Computed values

According to PBEsol ΔSCF on r2SCAN+rVV10 geometries, a C atom (bonded to 2 F and C, and to Hf of the surface) of intact adsorbed hexafluorobutadiene on bare monoclinic-phase HfO$_{2}$ ($\bar{1}$11) substrate (coverage 0.76 × 10¹⁴ cm⁻²) (remark: its lab check passed, but had no case like this; at best metastable, as a reacted form is lower) has a C 1s core-level binding energy (CLBE, from the surface's pre-adsorption vacuum level, aligned to one measured peak) of 293.19 eV. According to RPBE ΔSCF on r2SCAN+rVV10 geometries, a C atom (in C2H5; bonded to 3 H and C) of reacted ZnEt2 (split into C2H5Zn (on Ru) and C2H5 (on Ru)) on Ru(0001), with a quarter layer of O in hcp hollows (2×2) (coverage 0.57 per nm²) (remark: its lab check passed, but had no case like this; other products may be lower) has a BE(C 1s) relative to the Fermi edge with single-line experimental calibration of 284.39 eV. According to HSE06 ΔSCF on r2SCAN+rVV10 geometries, a C atom (bonded to 3 H and Al; one of 2 alike) of intact adsorbed AlMe2Cl on hydroxyl-free, siloxane-reconstructed α-quartz SiO$_{2}$(0001) surface (coverage 0.70 × 10¹⁴ cm⁻²) (remark: its lab check passed, but had no case like this) has a C 1s core-level binding energy (CLBE, from the surface's pre-adsorption vacuum level, aligned to one measured peak) of 288.51 eV. According to r2SCAN ΔSCF on r2SCAN+rVV10 geometries, a C atom (bonded to 3 H and C; one of 2 alike) of intact adsorbed ZnEt2 on bare amorphous Al$_{2}$O$_{3}$ substrate (coverage 0.90 × 10¹⁴ cm⁻²) (remark: its lab check passed, but had no case like this; one small patch, and a learned potential made the glass; at best metastable, as a reacted form is lower; a bond of the surface opens) has a C 1s core-level binding energy (CLBE, from the surface's pre-adsorption vacuum level, aligned to one measured peak) of 289.71 eV.